Simulation summary

| compound | space group | system | functional | remark | surface energy per unit area [J/m^2] |
|---|---|---|---|---|---|
| hafnium molybdenum silicide (Hf$_2$Mo$_3$Si$_4$) | P2$_1$/c | (010) surface plane, 10.0 Å thick film | PET-OMat-S (machine-learned potential) | - | 2.21 |
| Ca$_3$Ag$_3$AsSb$_2$ | P-62m | (10-10) surface plane, 19.0 Å thick film | DFT-PBEsol | - | 0.89 |
| Pd-Ga compound PdGa$_3$ | Cmcm | (100) surface plane, 8.5 Å thick film | DFT-HSE06 | doubtful: it includes the strain energy of another functional's geometry | 0.89 |
| Cr-Ni compound CrNi$_4$ | I4/m | (110) surface plane, 11.7 Å thick film | DFT-r2SCAN | - | 2.91 |